Calculations on BiCoTlCl₆(112̄0) (space group #149) (film 13.4 angstroms in thickness) with DFT-HSE06 yield an average nearest-neighbour interatomic distance of 2.497 Å, an extent of the slab's atomic coordinates along the surface normal of 12.77 Å and a minimum interatomic distance of 2.227 Å.
With AM05, we obtain for RuCaP (space group #129) a density of states within about 0.2 eV of the Fermi energy of 0.651 states/eV per atom.
Calculations on Ga₂PdMn(110) (space group #123) (film 5.9 angstroms in thickness) with HSE12s yield a density of states within about 0.2 eV of the Fermi energy of 0.324 states/eV per atom, a DOS spin polarization near E_F of -28.28 % and a maximum atom-resolved spin moment of 4.365 Bohr magnetons.
With rMS-RPBEl, we obtain for Co₂HfP₂ (space group #164) a density of states within about 0.2 eV of the Fermi energy of 0.761 states/eV per atom.
With DFT-PBEsol, we obtain for Ni₅Fe₄Mn (space group #83) a lowest zone-center optical phonon frequency (negative if imaginary) of 179.9 cm^-1.
With mBEEF, we obtain for the (110) surface of Sr2InSn (space group Fm-3m) (5.6 Å film) (remark: doubtful: it includes the strain energy of another functional's geometry) an E_surf of 0.50 J/m².
With DFT-r2SCAN, we obtain for Co_Pd in PdBa₄P₂ (space group #122) (1 out of 4) a lattice constant a of 9.779 Å, a unit-cell edge length c of 9.881 Å, an average distance from the dopant site to its 8 nearest neighbors of 3.521 Å and a change in cell volume per atom of 0.478 %.
With rVV10, we obtain for Cd_Si in InSiTe₃ (space group #162) (1 out of 6) (remark: doubtful) a ΔE_sub of 1.06 eV.
With DFT-r2SCAN, we obtain for TaCdZnN₃ (space group #12) a formation energy per atom of -0.38 eV/atom.
With DFT-HSE06, we obtain for a film with its surfaces parallel to the (100) planes of InPd₇ (approximately 8 Å thick, with Al on the outermost In sites) a density of states within about 0.2 eV of the Fermi energy of 0.718 states/eV per atom.
With DFT-r2SCAN, we obtain for a free-standing 2D crystal of TiNb₂Se₆ a work function φ of 5.17 eV.
Calculations on Mg_Sn (site 6 of 6) in Si₇GeSn₆ (space group #44) (1 out of 12) with DFT-PBEsol (remark: doubtful) yield a ΔE_sub of 1.32 eV.
With optB88-vdW, we obtain for CaSr₄S₅ (space group #139) (remark: doubtful: it includes the strain energy of another functional's geometry) a formation energy per atom of -2.45 eV/atom.
Calculations on cubic mercuric fluoride(110) (film 15.7 angstroms in thickness) with DFT-HSE06 yield a calculated minimum direct band gap of 2.817 eV.
Calculations on neutral v_Se (next to 2 Cd and 2 Hg) in HgCd₃Se₂Te₂ (space group #38) (32-atom supercell, elemental reference states) with r2SCAN+rVV10 yield an energy of formation of 1.92 eV.
Calculations on TaTi₅N₆(010) (space group #12) (film 9.0 angstroms in thickness) with DFT-r2SCAN yield a work function φ of 2.89 eV.